Calculated properties

- α-cristobalite SiO2(101) with 4.9 single silanols per nm², band of the bend of OH bonded to Si (mixed with the Si-O stretch of OH bonded to Si; motion of the slab's own bonds; 5 modes per cell) at the reacting site after the step O-SiMe3* + Si2Cl6 → O-Si(SiCl3)Cl2* + SiMe3Cl (earlier: SiMe3(NMe2) binds at O-H and loses NMe2 as HNMe2; SiCl3 = trichlorosilyl), 1.6 nm² cell: rev-vdW-DF2 (remark: not checked against measurements; the product may have lower forms) per-cell infrared absorption intensity for light polarized normal to the surface 290 km/mol
- β-Si₃N₄(0001) with 6.0 NH₂/nm² and 6.0 NH/nm², band of the torsion of CH3 bonded to C (one mode per cell) at the reacting site after the step N-H* + Mo(NtBu)2(NMe2)2 → N-Mo(NtBu)2(NMe2)* + HNMe2, supercell cross-section 1.5 nm²: rev-vdW-DF2 (remark: not checked against measurements; the product may have lower forms) per-cell infrared absorption intensity for light polarized normal to the surface 0.1 km/mol